fluorinated monoclinic HfO2(-111), with 18.3 F per nm², surface Hf atom (bonded to 3 O and 4 F, and to O of the adsorbate; 2.1 Å below the adsorbate-free surface's top heavy atom) beside intact adsorbed H2O2, coverage 0.76 per nm²; PBEsol ΔSCF on r2SCAN+rVV10 geometries (remark: its lab check passed, but had no case like this; the surface is metastable, as it has a lower form; its calibration, in a metal, may not carry over; a bond of the surface opens; less sure for a transition metal in a compound); Hf 4f7/2 BE (vs. E$_{vac}$ of the adsorbate-free surface, one-point calibration to experiment): 24.22 eV